Simulation summary

When the reaction SiH2I2* → SiH2I* + I* on Si-terminated tetragonal WSi2(112) precovered with 14.5 Si per nm² (1.24 nm² cell) is calculated with harmonic transition-state theory on RPBE//rev-vdW-DF2 (remark: the barrier may be far too high, as the path may not begin at the reactant's lowest pose; the search may have missed a lower arrangement of the layer), the log10 of the reaction probability per collision from the gas (300 °C) is -8.2. When the recoil ejection of Ga from the surface of clean GaAs(110) surface (cell 1.35 nm², 0 K, Ga lying 0.66 Å below the highest atom (3 Ga-As bonds to the surface) recoiling with 6.752 eV at 25° from the outward normal, azimuth random and open, single trajectory) is calculated with r2SCAN molecular dynamics, the rise of the Ga (at 128.36 fs) is 3.56 Å, the rise of the Ga (at 154.63 fs) is 4.04 Å and the rise of the Ga (at 188.46 fs) is 4.57 Å. When a free-standing (001) film of 6 cation layers cut from antipolar orthorhombic (Pbca) HfO2 (indexed on a 10.0 × 5.2 × 5.0 Å cell, bare, doped with 2 Gd for Hf and 1 O vacancy per 52 Å² cell, dopants in the outermost cation layer) is calculated with one-shot HSE06 on r2SCAN+rVV10 orbitals and geometries (remark: not checked against measurements; the k-mesh can miss a band edge; 4f levels left out), the ionisation energy (face near the dopants) is 6.06 eV, the ionisation energy (far face) is 7.84 eV, the electron affinity (face near the dopants) is 1.62 eV, the electron affinity (far face) is 3.40 eV and the calculated band gap (counting any surface states) is 4.44 eV. When the ligand transfer F* + AlCl(CH3)2 → CH3* + AlFCl(CH3), which hands CH3 to a top Zr atom (originally bonded to 6 F; already with 1 CH3 in place of as many F) on β-ZrF4(100) (1.54 nm² cell) is calculated with r2SCAN+rVV10, the Bader charge of the reacting F atom at the transition state is -0.86 e, the Bader charge of the reacting Al atom at the transition state is 2.45 e and the Bader charge of the reacting C atom at the transition state is -0.58 e.